isolated neutral Cd–La diatomic system, lowest electronic state found, spin-unrestricted; scalar-relativistic r²SCAN; ⟨S²⟩ value at R = 2.4 Å 3.76; ⟨S²⟩ value at R = 2.6 Å 3.76; ⟨S²⟩ value at R = 2.8 Å 3.76; ⟨S²⟩ value at R = 3 Å 3.76
isolated neutral Ne–Mg diatomic system, lowest electronic state found, spin-unrestricted; scalar-relativistic r²SCAN; ⟨S²⟩ value at R = 2.4 Å 0.00; ⟨S²⟩ value at R = 2.6 Å 0.00; ⟨S²⟩ value at R = 2.8 Å 0.00; ⟨S²⟩ value at R = 3 Å 0.00; ⟨S²⟩ value at R = 3.25 Å 0.00
isolated neutral Ne–Ba diatomic system, lowest electronic state found, spin-unrestricted; scalar-relativistic r²SCAN; ⟨S²⟩ value at R = 1.2 Å 0.00; ⟨S²⟩ value at R = 1.3 Å 0.00; ⟨S²⟩ value at R = 1.4 Å 0.00; ⟨S²⟩ value at R = 1.5 Å 0.00; ⟨S²⟩ value at R = 1.6 Å 0.00; ⟨S²⟩ value at R = 1.8 Å 0.00
an isolated pair of neutral Zn and Kr atoms, lowest electronic state found, spin-unrestricted; scalar-relativistic r²SCAN; ⟨S²⟩ value at R = 0.6 Å 2.05; ⟨S²⟩ value at R = 0.7 Å 0.00; ⟨S²⟩ value at R = 0.8 Å 0.00; ⟨S²⟩ value at R = 0.9 Å 0.00; ⟨S²⟩ value at R = 1 Å 0.00; ⟨S²⟩ value at R = 1.1 Å 0.00
isolated neutral Fe–Ag diatomic system, lowest electronic state found, spin-unrestricted; scalar-relativistic r²SCAN; ⟨S²⟩ value at R = 2.2 Å 4.04
isolated neutral Ti–Cs diatomic system, lowest electronic state found, spin-unrestricted; scalar-relativistic r²SCAN; ⟨S²⟩ value at R = 0.3 Å 0.75; ⟨S²⟩ value at R = 0.35 Å 3.76; ⟨S²⟩ value at R = 0.4 Å 1.76; ⟨S²⟩ value at R = 0.45 Å 3.76; ⟨S²⟩ value at R = 0.5 Å 3.76; ⟨S²⟩ value at R = 0.6 Å 3.76
an isolated pair of neutral Fe and As atoms, lowest electronic state found, spin-unrestricted; scalar-relativistic r²SCAN; ⟨S²⟩ value at R = 0.6 Å 0.76; ⟨S²⟩ value at R = 0.7 Å 3.76; ⟨S²⟩ value at R = 0.8 Å 3.75; ⟨S²⟩ value at R = 0.9 Å 3.76; ⟨S²⟩ value at R = 1 Å 3.76; ⟨S²⟩ value at R = 1.1 Å 0.75
isolated neutral Ne–Hg diatomic system, lowest electronic state found, spin-unrestricted; scalar-relativistic r²SCAN; ⟨S²⟩ value at R = 0.6 Å 2.01; ⟨S²⟩ value at R = 0.7 Å 2.02; ⟨S²⟩ value at R = 0.8 Å 2.02; ⟨S²⟩ value at R = 0.9 Å 2.01; ⟨S²⟩ value at R = 1 Å 2.01; ⟨S²⟩ value at R = 1.1 Å 2.00
isolated neutral Pd–Cd diatomic system, lowest electronic state found, spin-unrestricted; scalar-relativistic r²SCAN; ⟨S²⟩ value at R = 0.35 Å 6.24; ⟨S²⟩ value at R = 0.4 Å 12.03; ⟨S²⟩ value at R = 0.45 Å 6.05; ⟨S²⟩ value at R = 0.5 Å 12.03; ⟨S²⟩ value at R = 0.6 Å 0.00; ⟨S²⟩ value at R = 0.7 Å 0.00
isolated neutral O–Kr diatomic system, lowest electronic state found, spin-unrestricted; scalar-relativistic r²SCAN; ⟨S²⟩ value at R = 1 Å 0.00; ⟨S²⟩ value at R = 1.1 Å 0.00; ⟨S²⟩ value at R = 1.2 Å 0.00; ⟨S²⟩ value at R = 1.3 Å 0.00; ⟨S²⟩ value at R = 1.4 Å 0.00; ⟨S²⟩ value at R = 1.5 Å 0.00
isolated neutral As–Y diatomic system, lowest electronic state found, spin-unrestricted; scalar-relativistic r²SCAN; ⟨S²⟩ value at R = 1.3 Å 2.00; ⟨S²⟩ value at R = 1.4 Å 2.00; ⟨S²⟩ value at R = 1.5 Å 2.00; ⟨S²⟩ value at R = 1.6 Å 2.00; ⟨S²⟩ value at R = 1.8 Å 2.01; ⟨S²⟩ value at R = 2 Å 0.00
isolated neutral In–Hf diatomic system, lowest electronic state found, spin-unrestricted; scalar-relativistic r²SCAN; ⟨S²⟩ value at R = 0.9 Å 3.77; ⟨S²⟩ value at R = 1 Å 8.76; ⟨S²⟩ value at R = 1.1 Å 8.76; ⟨S²⟩ value at R = 1.2 Å 8.76; ⟨S²⟩ value at R = 1.3 Å 8.76; ⟨S²⟩ value at R = 1.4 Å 8.76
isolated neutral In–Lu diatomic system, lowest electronic state found, spin-unrestricted; scalar-relativistic r²SCAN; ⟨S²⟩ value at R = 0.4 Å 6.01; ⟨S²⟩ value at R = 0.45 Å 6.01; ⟨S²⟩ value at R = 0.5 Å 6.01; ⟨S²⟩ value at R = 0.6 Å 12; ⟨S²⟩ value at R = 0.7 Å 6.01; ⟨S²⟩ value at R = 0.8 Å 6.01
isolated neutral H–In diatomic system, lowest electronic state found, spin-unrestricted; scalar-relativistic r²SCAN; ⟨S²⟩ value at R = 0.05 Å 2.01; ⟨S²⟩ value at R = 0.07 Å 2.01; ⟨S²⟩ value at R = 0.1 Å 2.01; ⟨S²⟩ value at R = 0.125 Å 2.00; ⟨S²⟩ value at R = 0.15 Å 2.00; ⟨S²⟩ value at R = 0.2 Å 2.00
an isolated pair of neutral Ti and Ba atoms, lowest electronic state found, spin-unrestricted; scalar-relativistic r²SCAN; ⟨S²⟩ value at R = 0.3 Å 0.00; ⟨S²⟩ value at R = 0.35 Å 2.00; ⟨S²⟩ value at R = 0.4 Å 2.20; ⟨S²⟩ value at R = 0.45 Å 2.90; ⟨S²⟩ value at R = 0.5 Å 2.01; ⟨S²⟩ value at R = 0.6 Å 2.01
an isolated pair of neutral Al and Ag atoms, lowest electronic state found, spin-unrestricted; scalar-relativistic r²SCAN; ⟨S²⟩ value at R = 0.5 Å 0.00; ⟨S²⟩ value at R = 0.6 Å 0.00; ⟨S²⟩ value at R = 0.7 Å 0.00; ⟨S²⟩ value at R = 0.8 Å 2.01; ⟨S²⟩ value at R = 0.9 Å 6.00; ⟨S²⟩ value at R = 1 Å 2.16
isolated neutral Se–Rb diatomic system, lowest electronic state found, spin-unrestricted; scalar-relativistic r²SCAN; ⟨S²⟩ value at R = 0.7 Å 0.75; ⟨S²⟩ value at R = 0.8 Å 0.75; ⟨S²⟩ value at R = 0.9 Å 0.75; ⟨S²⟩ value at R = 1 Å 0.75; ⟨S²⟩ value at R = 1.1 Å 0.75; ⟨S²⟩ value at R = 1.2 Å 0.75
isolated neutral Co–Pb diatomic system, lowest electronic state found, spin-unrestricted; scalar-relativistic r²SCAN; ⟨S²⟩ value at R = 0.8 Å 3.76; ⟨S²⟩ value at R = 0.9 Å 3.76; ⟨S²⟩ value at R = 1 Å 3.76; ⟨S²⟩ value at R = 1.1 Å 3.77; ⟨S²⟩ value at R = 1.2 Å 3.77; ⟨S²⟩ value at R = 1.3 Å 0.86
an isolated pair of neutral Al and Pt atoms, lowest electronic state found, spin-unrestricted; scalar-relativistic r²SCAN; ⟨S²⟩ value at R = 1.2 Å 0.76; ⟨S²⟩ value at R = 1.3 Å 0.77; ⟨S²⟩ value at R = 1.4 Å 0.77; ⟨S²⟩ value at R = 1.5 Å 0.77; ⟨S²⟩ value at R = 1.6 Å 0.76; ⟨S²⟩ value at R = 1.8 Å 0.76
isolated neutral Mn–Sb diatomic system, lowest electronic state found, spin-unrestricted; scalar-relativistic r²SCAN; ⟨S²⟩ value at R = 0.7 Å 2.02; ⟨S²⟩ value at R = 0.8 Å 2.02; ⟨S²⟩ value at R = 0.9 Å 2.01; ⟨S²⟩ value at R = 1 Å 2.02; ⟨S²⟩ value at R = 1.1 Å 2.04; ⟨S²⟩ value at R = 1.2 Å 6.01
isolated neutral I–Lu diatomic system, lowest electronic state found, spin-unrestricted; scalar-relativistic r²SCAN; ⟨S²⟩ value at R = 0.9 Å 0.00; ⟨S²⟩ value at R = 1 Å 2.00; ⟨S²⟩ value at R = 1.1 Å 2.01; ⟨S²⟩ value at R = 1.2 Å 1.01; ⟨S²⟩ value at R = 1.3 Å 1.01; ⟨S²⟩ value at R = 1.4 Å 2.26
isolated neutral Na–K diatomic system, lowest electronic state found, spin-unrestricted; scalar-relativistic r²SCAN; ⟨S²⟩ value at R = 0.4 Å 2.00; ⟨S²⟩ value at R = 0.45 Å 2.23; ⟨S²⟩ value at R = 0.5 Å 2.01; ⟨S²⟩ value at R = 0.6 Å 2.00; ⟨S²⟩ value at R = 0.7 Å 2.00; ⟨S²⟩ value at R = 0.8 Å 0.00
isolated neutral F–Re diatomic system, lowest electronic state found, spin-unrestricted; scalar-relativistic r²SCAN; ⟨S²⟩ value at R = 0.5 Å 2.01; ⟨S²⟩ value at R = 0.6 Å 2.01; ⟨S²⟩ value at R = 0.7 Å 0.00; ⟨S²⟩ value at R = 0.8 Å 0.00; ⟨S²⟩ value at R = 0.9 Å 0.00; ⟨S²⟩ value at R = 1 Å 0.00
an isolated pair of neutral Rb and Cd atoms, lowest electronic state found, spin-unrestricted; scalar-relativistic r²SCAN; ⟨S²⟩ value at R = 2.2 Å 0.76; ⟨S²⟩ value at R = 2.4 Å 0.76; ⟨S²⟩ value at R = 2.6 Å 0.75; ⟨S²⟩ value at R = 2.8 Å 0.76; ⟨S²⟩ value at R = 3 Å 0.76; ⟨S²⟩ value at R = 3.25 Å 0.76
isolated neutral Sc–Tc diatomic system, lowest electronic state found, spin-unrestricted; scalar-relativistic r²SCAN; ⟨S²⟩ value at R = 2 Å 2.33
an isolated pair of neutral N and Na atoms, lowest electronic state found, spin-unrestricted; scalar-relativistic r²SCAN; ⟨S²⟩ value at R = 0.7 Å 0.00; ⟨S²⟩ value at R = 0.8 Å 0.00; ⟨S²⟩ value at R = 0.9 Å 0.00; ⟨S²⟩ value at R = 1 Å 0.00; ⟨S²⟩ value at R = 1.1 Å 0.00; ⟨S²⟩ value at R = 1.2 Å 0.00
isolated neutral Si–Cl diatomic system, lowest electronic state found, spin-unrestricted; scalar-relativistic r²SCAN; ⟨S²⟩ value at R = 0.125 Å 0.75; ⟨S²⟩ value at R = 0.15 Å 0.75; ⟨S²⟩ value at R = 0.2 Å 0.75; ⟨S²⟩ value at R = 0.25 Å 0.75; ⟨S²⟩ value at R = 0.3 Å 0.76; ⟨S²⟩ value at R = 0.35 Å 0.75
isolated neutral H–N diatomic system, lowest electronic state found, spin-unrestricted; scalar-relativistic r²SCAN; ⟨S²⟩ value at R = 0.05 Å 2.01; ⟨S²⟩ value at R = 0.07 Å 2.01; ⟨S²⟩ value at R = 0.1 Å 2.01; ⟨S²⟩ value at R = 0.125 Å 2.01; ⟨S²⟩ value at R = 0.15 Å 2.01; ⟨S²⟩ value at R = 0.2 Å 2.01
isolated neutral Ne–Re diatomic system, lowest electronic state found, spin-unrestricted; scalar-relativistic r²SCAN; ⟨S²⟩ value at R = 3.25 Å 8.79
isolated neutral B–Te diatomic system, lowest electronic state found, spin-unrestricted; scalar-relativistic r²SCAN; ⟨S²⟩ value at R = 0.15 Å 0.75; ⟨S²⟩ value at R = 0.2 Å 0.75; ⟨S²⟩ value at R = 0.25 Å 0.75; ⟨S²⟩ value at R = 0.3 Å 0.75; ⟨S²⟩ value at R = 0.35 Å 0.75; ⟨S²⟩ value at R = 0.4 Å 0.75
isolated neutral P–Sb diatomic system, lowest electronic state found, spin-unrestricted; scalar-relativistic r²SCAN (remark: the basis may hold a barely bound electron too tightly); ⟨S²⟩ value at R = 0.4 Å 2.02
an isolated pair of neutral Li and Mg atoms, lowest electronic state found, spin-unrestricted; scalar-relativistic r²SCAN; ⟨S²⟩ value at R = 0.05 Å 3.75; ⟨S²⟩ value at R = 0.07 Å 3.75; ⟨S²⟩ value at R = 0.1 Å 3.75; ⟨S²⟩ value at R = 0.125 Å 3.75; ⟨S²⟩ value at R = 0.15 Å 3.75; ⟨S²⟩ value at R = 0.2 Å 3.75